CGeSi₂ [No. 8], -1% uniaxial strain along [010] by PBEsol -> d_max from C to its first coordination shell 2.019 Å, average lateral strain 0.316 %
Nb3CN2 [Pmmn], -2% biaxial strain in the (001) plane by PBE -> d_max from C to its first coordination shell 2.191 Å, relative change in the (001) interplanar spacing 1.883 %
CHf₂N₃SiTi₃ [No. 44], at 3 GPa by PBEsol -> d_max from C to its first coordination shell 2.250 Å, (V − V0)/V0 -1.997 %
C₂SiW [No. 8], -0.5% uniaxial strain along [100] by r2SCAN -> d_max from C to its first coordination shell 2.165 Å, average lateral strain 0.137 %
C₃Ge₂Si₅ [No. 8], +1.2% uniaxial strain along [001] by PBEsol -> d_max from C to its first coordination shell 1.932 Å, average lateral strain -0.280 %
C₄GeSi₃ [No. 25], at 2 GPa by r²SCAN+rVV10 -> d_max from C to its first coordination shell 1.683 Å, (V − V0)/V0 -2.514 %
CCrNTi [No. 8], +1.2% uniaxial strain along [010] by PBE -> d_max from C to its first coordination shell 2.139 Å, average lateral strain -0.264 %
CN₃Ti₈ [No. 10], +1.5% uniaxial strain along [010] by r2SCAN -> d_max from C to its first coordination shell 2.111 Å, average lateral strain -0.311 %
CHf₂N [No. 5], +2.25% biaxial strain in the (001) plane by PBE -> d_max from C to its first coordination shell 2.332 Å, relative change in the (001) interplanar spacing -1.248 %
CHf₃N₂ [No. 11], +2% biaxial strain in the (001) plane by r2SCAN -> d_max from C to its first coordination shell 2.295 Å, relative change in the (001) interplanar spacing -1.199 %
cohenite (CFe₃), +1% uniaxial strain along [001] by PBE -> d_max from C to its first coordination shell 2.012 Å, average lateral strain -0.301 %
CN₂Ta₃ [No. 44] by PBEsol -> d_max from C to its first coordination shell 2.171 Å